Computed values

[DFT (PBEsol)] TaNbO₅ (#26): atomic volume = 17.3 Å³ per atom
[HSEsol] PdNiCu2 (R-3m), (11-20) surface, 6.5 Å film: calculated Eg = 0.00 eV
[WC] alpha-quartz SiO₂: calculated largest energy gap near the Fermi level = 5.830 eV, calculated HOMO-LUMO gap = 5.830 eV; vs measured: band gap = 9.0 eV (quartz, approximate)
[DFT (PBEsol)] TaNb₁₀ (#12): atomic volume = 17.5 Å³ per atom
[vdW-DF-cx] Ga₄B₂N₄AsP (#8) (remark: doubtful: it includes the strain energy of another functional's geometry): formation enthalpy = -0.43 eV atom⁻¹
[DFT (PBEsol)] SrCa2Mg2Ga2 (R-3m) (remark: without LO-TO splitting): highest Γ-point phonon frequency = 245 cm⁻¹
[DFT (r2SCAN)] ilmenite NiTiO₃ (#148), Cu_Ni defect, with 25% copper (remark: not the ground state): net spin magnetisation per cell = 7 Bohr magnetons, largest local spin magnetic moment μ_spin = 1.669 Bohr magnetons
[optPBE-vdW] Sc₃InO (#166): mean density of states in a window of roughly ±0.4 eV centred on EF = 0.727 states/eV per atom
[DFT (PBEsol)] CaLa2Ir (R3m), Zr substituting for La (site 1 of 2), 1 in 14: a = 4.141 Å, c-axis lattice parameter = 28.19 Å, average of the 3 shortest interatomic distances from the doping site = 2.613 Å, relative change in volume per atom = -1.950 %
[hybrid DFT (HSE06)] Fe₁₁CoNi₄ (#12): mean density of states in a window of roughly ±0.4 eV centred on EF = 0.298 states/eV per atom, spin polarization ratio near the Fermi energy = -29.43 %, largest local spin magnetic moment μ_spin = 3.133 Bohr magnetons
[hybrid DFT (HSE06)] RbCrS₂O₈ (#147): calculated largest energy gap near the Fermi level = 5.036 eV, calculated HOMO-LUMO gap = 5.036 eV, largest local spin magnetic moment μ_spin = 2.609 Bohr magnetons
[rVV10] Ta₅CdSe₁₂ (#157), two widely spaced dopants (remark: doubtful: the cells may differ in a second way, such as a distortion that only some of them made, so their differences needn't come from the stated change): pair association energy (negative favors association) = -0.380 eV
[hybrid DFT (HSE06)] Mn₂ZrGe₂, thin (100)-oriented layer, thickness: approx. 8 Å, indexing: ordered cell, substitution: Fe for outermost Mn: net magnetic moment μ = 1.01 μB per atom
[MACE-MPA-0 (machine-learned potential)] Ag₅PS₄Cl₂ (#8), neutral Agᵢ defect, 36-atom supercell, referenced to the pure elements: defect formation energy = 0.46 eV
[rev-vdW-DF2] ordered WS₁.₅Te₀.₂₅Se₀.₂₅ (#6) (remark: doubtful): electron band mass = 0.66 m_e
[DFT (PBEsol)] Sc₃Rh₄Zn (#166): formation enthalpy = -0.90 eV atom⁻¹
[MACE-MPA-0+D3(BJ) (machine-learned potential)] (001) PtS₂ surface (#227), 10.0 Å slab: surface energy per unit area = 1.11 J m⁻²
[DFT (PBEsol)] NbAu₂ (#191), Y_Nb defect, 1 in every 9 substituted: mean density of states in a window of roughly ±0.4 eV centred on EF = 0.324 states/eV per atom
[DFT (r2SCAN)] delafossite CuInO₂ (#166), Na_In defect, 1 in every 7 substituted: a = 3.301 Å, c-axis lattice parameter = 17.47 Å, average of the 6 shortest interatomic distances from the doping site = 2.348 Å, relative change in volume per atom = -0.141 %
[vdW-DF2] ZnHfN₂ (#156): calculated Eg = 2.36 eV
[DFT (PBEsol)] (100) Mg₆AuGa surface (#139), 9.8 Å slab: mean density of states in a window of roughly ±0.2 eV centred on EF = 0.376 states/eV per atom
[BEEF-vdW] (101̄0) NbNi₂ surface (#194), 8.2 Å slab (remark: doubtful: it includes the strain energy of another functional's geometry): surface energy per unit area = 2.37 J m⁻²
[DFT-LDA] (110) La₃Pt₂Si₄ surface (#12), 7.8 Å slab: workfunction = 3.71 eV
[HSE12s+SOC] SrGaAlS4 (P4/nbm), (101) surface, 9.2 Å film: calculated Eg = 3.59 eV
[optB86b-vdW] Mg9In2Al (P4/mmm): mean density of states in a window of roughly ±0.4 eV centred on EF = 0.405 states/eV per atom
[hybrid DFT (HSE06)] wolframite-type ScTaO₄, Li_Sc defect, 1 in every 4 substituted (remark: doubtful: the run may have ended in a false, metastable or unconverged electronic or spin state): net spin magnetisation per cell = 2 Bohr magnetons
[DFT (r2SCAN)] Pt2Pd7 (P-31m), (11-20) surface, 9.5 Å film: workfunction = 5.06 eV
[hybrid DFT (HSE06)] Sr₅In₃ (#69), Cd_In defect (site 1 of 3), 1 in every 12 substituted: mean density of states in a window of roughly ±0.4 eV centred on EF = 0.831 states/eV per atom
[r2SCAN+SOC] (100) Au₃Sn₂Bi surface (#11), 14.4 Å slab (remark: doubtful): mean density of states in a window of roughly ±0.2 eV centred on EF = 0.395 states/eV per atom
[DFT (r2SCAN)] ordered Sn₀.₅GeSi₃.₅C (#8) (remark: doubtful: it includes the strain energy of another functional's geometry): excess enthalpy over a mechanical mixture of Cm SnGe₄Si₇ and Cm SnC₄Si₇ = 46.78 meV/atom
[DFT (r2SCAN)] Cu₄ZrS₄ (#121) (remark: doubtful): electron band mass = 0.81 m_e
[DFT-LDA] ordered WSe₀.₅Te₁.₅ (#6), 2D form, layer number N = 1 (remark: doubtful): workfunction = 4.61 eV